Calculated properties

When the (010) facet of orthorhombic Hf1 Si1 Ta1 in No. 46 (12.6 Å thick film) is calculated with PBEsol, the average nearest-neighbor distance is 2.615 angstrom, the separation of the film's two opposite outermost atomic planes is 11.23 angstrom and the min. internuclear distance is 2.447 angstrom.
When the (001) facet of orthorhombic Co1 Ni2 Si6 in No. 71 (22.6 Å thick film) is calculated with PBEsol, the average nearest-neighbor distance is 2.296 angstrom, the separation of the film's two opposite outermost atomic planes is 20.81 angstrom and the min. internuclear distance is 2.244 angstrom.
When the (11-20) surface of RuPdSi4 in R-3m (8.0 Å film) is calculated with PBEsol, the average nearest-neighbor distance is 2.436 angstrom, the separation of the film's two opposite outermost atomic planes is 6.245 angstrom and the min. internuclear distance is 2.363 angstrom.
When a (100)-oriented film of Pt1 Zn1 Zr4 (approximately 11 Å in thickness, {001}-oriented in the parent tetragonal frame, titanium in place of the outermost zirconium) is calculated with PBEsol, the average nearest-neighbor distance is 2.697 angstrom, the vertical distance between the top and bottom atoms is 8.594 angstrom and the distance from a substituent to the closest unsubstituted atom of the slab is 2.508 angstrom.
We ran PBEsol on the (11-20) facet of hexagonal Al7 Ni1 in No. 187 (7.1 Å thick film) and found that its average nearest-neighbor distance is 2.596 angstrom, its separation of the film's two opposite outermost atomic planes is 5.656 angstrom and its min. internuclear distance is 2.316 angstrom.
When the (11-20) facet of rhombohedral La2 Mg1 O6 Ti1 in No. 148 (8.4 Å thick film) is calculated with PBEsol, the average nearest-neighbor distance is 2.009 angstrom, the separation of the film's two opposite outermost atomic planes is 7.469 angstrom and the min. internuclear distance is 1.822 angstrom.
We ran r²SCAN on the (100) facet of alpha-WO3 in No. 130 (10.5 Å thick film) and found that its average nearest-neighbor distance is 1.776 angstrom, its separation of the film's two opposite outermost atomic planes is 10.46 angstrom and its min. internuclear distance is 1.696 angstrom.
We ran PBE+D3(BJ) on a nanosheet of monoclinic Bi3 Sb1 Te6 in No. 8 (thickness of 2 layers) and found that its average nearest-neighbor distance is 3.062 angstrom, its vertical distance between the top and bottom atoms is 17.68 angstrom and its average spacing between adjacent layers is 10.14 angstrom.
When the (11-20) surface of AlB2P2Sb in P3m1 (3.6 Å film) is calculated with PBE, the average nearest-neighbor distance is 1.999 angstrom, the separation of the film's two opposite outermost atomic planes is 2.571 angstrom and the min. internuclear distance is 1.840 angstrom.
When the (110) facet of B2 NiAl (14.3 Å thick film) is calculated with PBE, the average nearest-neighbor distance is 2.478 angstrom, the separation of the film's two opposite outermost atomic planes is 12.45 angstrom and the min. internuclear distance is 2.422 angstrom.
We ran PBE on the (001) facet of orthorhombic Ce1 Pt1 Si2 in No. 63 (6.4 Å thick film) and found that its average nearest-neighbor distance is 2.573 angstrom, its separation of the film's two opposite outermost atomic planes is 4.487 angstrom and its min. internuclear distance is 2.351 angstrom.
When a nanosheet of rhombohedral Bi1 S1 Sb1 Te2 in No. 160 (thickness of 2 layers) is calculated with PBE+D3(BJ), the average nearest-neighbor distance is 2.925 angstrom, the vertical distance between the top and bottom atoms is 16.93 angstrom and the average spacing between adjacent layers is 9.726 angstrom.
When the (001) surface of HfTiSi4 in P2/c (6.1 Å film) is calculated with PBE, the average nearest-neighbor distance is 2.510 angstrom, the separation of the film's two opposite outermost atomic planes is 4.976 angstrom and the min. internuclear distance is 2.445 angstrom.
We ran PBEsol on the (001) surface of NaZnF3 in Pnma (5.4 Å film) and found that its average nearest-neighbor distance is 2.030 angstrom, its separation of the film's two opposite outermost atomic planes is 4.476 angstrom and its min. internuclear distance is 1.895 angstrom.
We ran r²SCAN on the (111) facet of fluorite-type AuAl2 (13.9 Å thick film) and found that its average nearest-neighbor distance is 2.576 angstrom, its separation of the film's two opposite outermost atomic planes is 11.76 angstrom and its min. internuclear distance is 2.549 angstrom.
When the (11-20) surface of WMoN in R3m (7.2 Å film) is calculated with PBEsol, the average nearest-neighbor distance is 2.042 angstrom, the separation of the film's two opposite outermost atomic planes is 6.043 angstrom and the min. internuclear distance is 1.942 angstrom.
When the (111) facet of L12 LuPd3 (6.9 Å thick film) is calculated with PBEsol, the average nearest-neighbor distance is 2.800 angstrom, the separation of the film's two opposite outermost atomic planes is 4.584 angstrom and the min. internuclear distance is 2.796 angstrom.
We ran PBE on the (010) facet of orthorhombic Al2 O3 in No. 58 (14.6 Å thick film) and found that its average nearest-neighbor distance is 1.725 angstrom, its separation of the film's two opposite outermost atomic planes is 13.99 angstrom and its min. internuclear distance is 1.686 angstrom.
When the (11-20) facet of trigonal ordered Si1.5Ge0.5C in No. 156 (8.1 Å thick film) is calculated with PBEsol, the average nearest-neighbor distance is 1.932 angstrom, the separation of the film's two opposite outermost atomic planes is 8.054 angstrom and the min. internuclear distance is 1.363 angstrom.
We ran r²SCAN on the (110) surface of LiGe2N3 in Cmc21 (9.6 Å film) and found that its average nearest-neighbor distance is 1.832 angstrom, its separation of the film's two opposite outermost atomic planes is 8.054 angstrom and its min. internuclear distance is 1.751 angstrom.
We ran PBEsol on the (10-10) surface of alpha-AlF3 in R-3c (5.7 Å film) and found that its average nearest-neighbor distance is 1.707 angstrom, its separation of the film's two opposite outermost atomic planes is 6.579 angstrom and its min. internuclear distance is 1.639 angstrom.
We ran PBEsol on the (001) facet of B1 AlN (8.1 Å thick film) and found that its average nearest-neighbor distance is 2.016 angstrom, its separation of the film's two opposite outermost atomic planes is 6.171 angstrom and its min. internuclear distance is 2.003 angstrom.
When the (110) facet of Al1 Sb1 (6.6 Å thick film) is calculated with r²SCAN, the average nearest-neighbor distance is 2.666 angstrom, the separation of the film's two opposite outermost atomic planes is 4.871 angstrom and the min. internuclear distance is 2.654 angstrom.
We ran PBE on the (110) surface of chalcopyrite CuInS2 in I-42d (3.9 Å film) and found that its average nearest-neighbor distance is 2.328 angstrom, its separation of the film's two opposite outermost atomic planes is 2.539 angstrom and its min. internuclear distance is 2.230 angstrom.